DFT results

1. Ra2AsPH2 (Pm, No. 6): PBEsol+SOC (remark: doubtful: it includes the strain energy of another functional's geometry) energy of mixing from RaAsH and RaPH in the R3m structure 2.568 meV/atom